{"compound": "triclinic C28H26Cl6N4Pt", "space_group": "No. 2", "method": "r²SCAN+rVV10", "n(C 2p) per atom summed over filled states": 2.8, "carbon 2p band centre (filled states only, valence band top at zero) [eV]": -4.81, "n(Cl 3p) per atom summed over filled states": 5.4, "chlorine 3p band centre (filled states only, valence band top at zero) [eV]": -1.57}